Calculated properties

Crystal & Space group & Method & Result \\
\hline
Li$_3$Rh$_6$SiGe$_2$ & Immm & DFT-r2SCAN & density 9.108 g/cm³; mean distance to the nearest neighbour 2.503 Å; lattice constant a 4.116 Å; lattice constant b 5.823 Å; lattice constant c 12.35 Å; mean distance from Ge to its 8 nearest neighbours 2.534 Å \\
Cd$_2$Zn$_4$S$_3$Se$_3$ & P3m1 & PET-MAD-S 1.6 (machine-learned potential) & formation energy -0.8 eV per atom \\